DFT results

| Crystal | Space group | System | Theory | Quadrupolar coupling constant C_Q for nitrogen-14 [MHz] | ∫(ρ↑ − ρ↓) dV over the atom's Voronoi cell [electrons] |
|---|---|---|---|---|---|
| wurtzite AlN | P63mc | Ru on Al's site, charge 0, spin 1/2, about C1 symmetry, nucleus: N with 3 Al at 1.84 to 1.88 Å and 1 Ru at 2.02 Å, 2.02 Å from the atom with the most spin, the lower in isotropic coupling's size of 2 such | r2SCAN on HSE06 geometries | 1.72 | 0.071 |